First-principles data

[HISS] beta-Si₃N₄ in P6₃/m, substitutional As impurity at the Si site, net spin 1 μB at charge 0 and 0 μB at charge -1, in a metastable form at charge 0 (remark: it has rearranged away from the named sites; one charge is never the lowest (negative U); such values missed their lab check): relaxation energy (charge 0, from the geometry of charge -1) = 0.99 eV, Huang Rhys factor (charge 0, from the geometry of charge -1) = 12, effective phonon energy (charge 0, along the 0/-1 configuration coordinate) = 74 meV, relaxation energy (charge -1, from the geometry of charge 0) = 1.04 eV, Huang Rhys factor (charge -1, from the geometry of charge 0) = 12, effective phonon energy (charge -1, along the 0/-1 configuration coordinate) = 83 meV
[DD-r²SCAN] m-HfO₂, interstitial Ru, net spin 1 μB at charge -1 and 0 μB at charge -2 (remark: one charge is never the lowest (negative U); such values missed their lab check): relaxation energy (charge -1, from the geometry of charge -2) = 1.00 eV, Huang Rhys factor (charge -1, from the geometry of charge -2) = 28, effective phonon energy (charge -1, along the -1/-2 configuration coordinate) = 29 meV, relaxation energy (charge -2, from the geometry of charge -1) = 0.98 eV, Huang Rhys factor (charge -2, from the geometry of charge -1) = 27, effective phonon energy (charge -2, along the -1/-2 configuration coordinate) = 29 meV
[HISS] diamond cubic Si in Fd3̄m, H–vacancy complex (Hᵢ–v_Si), net spin 0 μB at charge +1 and 1 μB at charge 0 (remark: such values missed their lab check): relaxation energy (charge +1, from the geometry of charge 0) = 0.19 eV, Huang Rhys factor (charge +1, from the geometry of charge 0) = 14, effective phonon energy (charge +1, along the +1/0 configuration coordinate) = 14 meV, relaxation energy (charge 0, from the geometry of charge +1) = 0.05 eV, Huang Rhys factor (charge 0, from the geometry of charge +1) = 3.6, effective phonon energy (charge 0, along the +1/0 configuration coordinate) = 14 meV
[DFT-HSE06] α-quartz SiO₂, substitutional P impurity at the O site, net spin 1 μB at charge +4 and 0 μB at charge +3, in a metastable form at charge +4 (remark: it has rearranged away from the named sites; one charge is never the lowest (negative U); an unsure charge correction; such values missed their lab check): relaxation energy (charge +4, from the geometry of charge +3) = 2.14 eV, relaxation energy (charge +3, from the geometry of charge +4) = 2.82 eV
[DD-r²SCAN] baddeleyite (ZrO₂), substitutional Re impurity at the Zr site, net spin 2 μB at charge +1 and 3 μB at charge 0 (remark: a lower electronic state was found; such values missed their lab check): relaxation energy (charge +1, from the geometry of charge 0) = 1.42 eV, Huang Rhys factor (charge +1, from the geometry of charge 0) = 37, effective phonon energy (charge +1, along the +1/0 configuration coordinate) = 34 meV, relaxation energy (charge 0, from the geometry of charge +1) = 1.70 eV, Huang Rhys factor (charge 0, from the geometry of charge +1) = 61, effective phonon energy (charge 0, along the +1/0 configuration coordinate) = 25 meV
[HISS] 4H-SiC, interstitial W, net spin 0 μB at charge +2 and 1 μB at charge +1 (remark: such values missed their lab check): relaxation energy (charge +2, from the geometry of charge +1) = 0.42 eV, Huang Rhys factor (charge +2, from the geometry of charge +1) = 15, effective phonon energy (charge +2, along the +2/+1 configuration coordinate) = 24 meV, relaxation energy (charge +1, from the geometry of charge +2) = 0.50 eV, Huang Rhys factor (charge +1, from the geometry of charge +2) = 14, effective phonon energy (charge +1, along the +2/+1 configuration coordinate) = 31 meV
[HISS] ordered Hf₀.₅Zr₀.₅O₂ in Pc, substitutional Mn impurity at the Hf site, net spin 3 μB at charge 0 and 4 μB at charge -1 (remark: such values missed their lab check): relaxation energy (charge 0, from the geometry of charge -1) = 1.39 eV, Huang Rhys factor (charge 0, from the geometry of charge -1) = 31, effective phonon energy (charge 0, along the 0/-1 configuration coordinate) = 40 meV, relaxation energy (charge -1, from the geometry of charge 0) = 1.71 eV, Huang Rhys factor (charge -1, from the geometry of charge 0) = 45, effective phonon energy (charge -1, along the 0/-1 configuration coordinate) = 35 meV
[DD-r²SCAN] InGaZnO₄ in P2/m, substitutional P impurity at the O site, with its cations ordered, on the O site with 2 Ga + 2 Zn neighbours at a mean 2.03 Å, net spin 1 μB at charge 0 and 0 μB at charge -1, in a metastable form at charge -1 (remark: one charge is never the lowest (negative U); such values missed their lab check): relaxation energy (charge 0, from the geometry of charge -1) = 1.08 eV, Huang Rhys factor (charge 0, from the geometry of charge -1) = 50, effective phonon energy (charge 0, along the 0/-1 configuration coordinate) = 18 meV, relaxation energy (charge -1, from the geometry of charge 0) = 1.02 eV, Huang Rhys factor (charge -1, from the geometry of charge 0) = 48, effective phonon energy (charge -1, along the 0/-1 configuration coordinate) = 17 meV
[DFT-HSE06] wurtzite GaN in P6₃mc, substitutional Au impurity at the Ga site, net spin 1 μB at charge -1 and 0 μB at charge -2 (remark: such values missed their lab check): relaxation energy (charge -1, from the geometry of charge -2) = 0.49 eV, Huang Rhys factor (charge -1, from the geometry of charge -2) = 19, effective phonon energy (charge -1, along the -1/-2 configuration coordinate) = 20 meV, relaxation energy (charge -2, from the geometry of charge -1) = 0.51 eV, Huang Rhys factor (charge -2, from the geometry of charge -1) = 20, effective phonon energy (charge -2, along the -1/-2 configuration coordinate) = 20 meV
[DFT-HSE06] alpha-Ge, vacancy–Sb complex (v_Ge–Sb_Ge), net spin 1 μB at charge -2 and 0 μB at charge -3 (remark: less sure for a partly filled level; depends on the cell's size; such values missed their lab check): relaxation energy (charge -2, from the geometry of charge -3) = 0.04 eV, Huang Rhys factor (charge -2, from the geometry of charge -3) = 3.3, effective phonon energy (charge -2, along the -2/-3 configuration coordinate) = 13 meV, relaxation energy (charge -3, from the geometry of charge -2) = 0.05 eV, Huang Rhys factor (charge -3, from the geometry of charge -2) = 3.6, effective phonon energy (charge -3, along the -2/-3 configuration coordinate) = 14 meV
[HISS] alpha-Al₂O₃ in R3̄c, interstitial C, net spin 0 μB at charge +4 and 1 μB at charge +3, in a metastable form at charge +3 (remark: the same atoms are lower as another defect; an unsure charge correction; from an extrapolated curve; such values missed their lab check): relaxation energy (charge +3, from the geometry of charge +4) = 2.06 eV, Huang Rhys factor (charge +3, from the geometry of charge +4) = 41